Computed values

## CoPt3Ni2 (space group C2/m), (100) surface, 6.5 Å film
r2SCAN meta-GGA results
magnetic moment: 0.9 μB/atom

## NaCrF6 (space group Fm-3m), (001) surface, 12.2 Å film
DFT (PBEsol) results
magnetic moment: 0.1 μB/atom

## Ta2CrMo2Fe (space group C2/m)
DFT (PBEsol) results
magnetic moment: 0.3 μB/atom

## U2RuC2(001) slab (space group I4/mmm), slab thickness = 6.2 Å
r2SCAN meta-GGA results
remark: doubtful
magnetic moment: 0.4 μB/atom

## VPt3S2Se6 (space group Pm), ultrathin sheet, 2L
DFT-LDA results
magnetic moment: 0.1 μB/atom

## FePt2 (space group I41/amd), (001) surface, 11.5 Å film
HISS results
magnetic moment: 1.3 μB/atom

## Sc2V2O7 (space group C2/m), (010) surface, 4.4 Å film
HSE06 hybrid DFT results
magnetic moment: 0.2 μB/atom

## CoAl (cobalt aluminide) (space group P213), (001)-oriented surface, slab thickness = 6.8 Å
DFT-LDA results
magnetic moment: 0.3 μB/atom

## MnFe3(0001) slab (space group P63/mmc), slab thickness = 9.7 Å
r2SCAN meta-GGA results
magnetic moment: 3.1 μB/atom

## Cr4AuGaC2(11-20) slab (space group P-6m2), slab thickness = 5.7 Å
r2SCAN meta-GGA results
magnetic moment: 1.2 μB/atom

## Ru4FeAl5(110) slab (space group P4/mmm), slab thickness = 8.4 Å
DFT (PBEsol) results
magnetic moment: 0.2 μB/atom

## Hf3TiBr10I2 (space group Cm)
rVV10 results
magnetic moment: 0.1 μB/atom

## ErTiSi (space group P4/nmm)
HSE06 hybrid DFT results
magnetic moment: 1.1 μB/atom

## Mn2GaGe (space group I4mm)
r2SCAN meta-GGA results
remark: doubtful
magnetic moment: 0.2 μB/atom

## BaSrNiF6 (space group P3m1)
SCAN+rVV10 results
magnetic moment: 0.2 μB/atom

## CoTeO3 (cobalt tellurite) (space group Pnma), (100)-oriented surface, slab thickness = 12.0 Å
HSE06 hybrid DFT results
remark: not the ground state
magnetic moment: 0.6 μB/atom

## FeCo3Pd2 (space group P3m1), (11-20) surface, 5.2 Å film
HSE06 hybrid DFT results
magnetic moment: 1.6 μB/atom

## NaMnCl3 (space group R-3), (10-11) surface, 21.6 Å film
r2SCAN meta-GGA results
magnetic moment: 1.0 μB/atom

## MgCoO3 (space group R-3)
WC results
magnetic moment: 0.2 μB/atom

## Sr2FeReO6 (SFRO) (space group I4/m), (100)-oriented surface, slab thickness = 11.0 Å
DFT (PBEsol) results
remark: doubtful
magnetic moment: 0.3 μB/atom

## MnAl3, (100) film, about 9 Å thick, with Ga for the outermost Al
DFT (PBEsol) results
magnetic moment: 0.2 μB/atom

## Co2Cu5(100) slab (space group Immm), slab thickness = 3.7 Å
r2SCAN meta-GGA results
magnetic moment: 0.6 μB/atom

## RhCoRu2Ni2 (space group Cm)
HSE06 hybrid DFT results
magnetic moment: 1.1 μB/atom

## Ti6Nb3Fe2Co (space group Cmmm)
AM05 results
magnetic moment: 0.0 μB/atom